Calculated properties

At the LDA level, zinc-blende SnTe (remark: doubtful: it includes the strain energy of another functional's geometry) shows a relative energy E_rel vs. the NiAs-type polymorph of 327.8 meV/atom.
According to SCAN+rVV10, zinc-blende CdSe in F-43m has a relative energy E_rel vs. the NiAs-type polymorph of -117.4 meV/atom.
According to LDA (VWN), NbS in P6_3/mmc (started as wurtzite) (remark: doubtful: it includes the strain energy of another functional's geometry) has a relative energy E_rel vs. the NiAs-type polymorph of 539.4 meV/atom.
According to HSE06, ScP in P-6m2 (remark: doubtful: it includes the strain energy of another functional's geometry) has a relative energy E_rel vs. the NiAs-type polymorph of 239.4 meV/atom.